First-principles data

Q: What does HSE06 ΔSCF on r2SCAN+rVV10 geometries give for a Br atom (bonded to 2 La of the surface; accepting an H bond from O) of reacted HBr (split into Br (on La) and H (on O)) on clean hexagonal La2O3(0001) (adsorbed at a surface density of 0.83 × 10¹⁴ per cm²) (remark: not checked against measurements; other products may be lower; a little less sure, as it converged slowly)?
A: The Br 3d5/2 XPS chemical shift referenced to the Br atom bonded to H in the free HBr molecule is -4.46 eV.